Simulation summary

Formula  Symmetry  Case  Method  Remark  Mean density of states in a window of roughly ±0.2 eV centred on EF [states/eV per atom]
lithium oxide (LiO3)  Imm2, no. 44  (010)-oriented surface, 7.5 Å slab  TASK  -  0.202
Mg2PtSn intermetallic  P6_3/mmc, no. 194  (0001)-oriented surface, 8.4 Å slab  GGA-PBEsol  doubtful  0.349